DFT results

r²SCAN gives HfNb3Al2C2 (P3m1) a net magnetic moment of 0.00 μB/atom.
r²SCAN gives a neutral missing N atom in Mg4HfTa7N12 (No. 162) a change of the net moment by a vacancy of 0.00 μB.
r²SCAN gives FeCoB2 (No. 31) a largest atomic moment of 1.86 μB, a magnetisation of 0.49 T, a size of the spin polarisation at Fermi level of 58 % and a lead of parallel spins over the best other order of 8.1 meV per magnetic atom.
RPBE predicts that Ti2Ta4Al7 (No. 166) (compare: mixture) has a band gap in RPBE of 0.00 eV.
r2SCAN+U, scaled to measurement predicts that ordered Mg0.2Zn0.8Se (No. 82) has an energy of Mn²⁺'s emission from r2SCAN+U of 2.26 eV.
a fit to the RPA's screening (on r2SCAN's bands) gives K6HgSe4 (No. 186) an inverse range of the screening of 1.13 Å⁻¹.
r2SCAN+U predicts that Y15ScMo16O48 (No. 8) has a density of 6.20 g/cm³ and an energy above competing phases of 6 meV/atom.
r²SCAN gives He at an interstitial site in TaP (No. 109) a binding energy of one added He atom of -4.19 eV, a volume that one added He atom takes up of 6.1 Å³ and a change of the cell's net moment with one He atom added of 0.00 μB.
r²SCAN predicts that Y2RhSi (No. 38) has a density of 5.85 g/cm³, an energy above competing phases of 31 meV/atom, a cohesive energy of 5.48 eV/atom and a states at Fermi level of 0.59 per eV per atom.
r²SCAN gives the NdZnGa(10-13) surface (No. 186) a surface energy of 1.24 J/m2.
r2SCAN+rVV10 gives BaRhBi2 (No. 63) a shear modulus of 23 GPa and a Young's modulus of 62 GPa.
HSE06, as a correction to r2SCAN gives the trirutile MgTa2O6(110) surface an electron affinity by HSE06 of 4.20 eV and an ionisation energy by HSE06 of 8.64 eV.
r2SCAN+U predicts that double perovskite Ba2CaWO6 (No. 225) has a formation energy of -3.07 eV/atom.
r2SCAN+rVV10 predicts that the Ba4SiAs4(100) surface (No. 218) (remark: may be polar) has a surface energy of 0.58 J/m2.
r²SCAN gives Mg7CrO2(O2)7 (No. 1) a formation energy of -1.83 eV/atom.
r²SCAN predicts that Sr2Pd5As3 (No. 72) has a formation energy of -0.78 eV/atom.